Calculated properties

When ScPb in Pnma is calculated with r2SCAN+SOC, the energy of formation is -0.5 eV per atom.
When trigonal SnTe2 in P-3m1 is calculated with PBEsol+D3(BJ) (remark: doubtful: it includes the strain energy of another functional's geometry), the energy of formation is -0.1 eV per atom.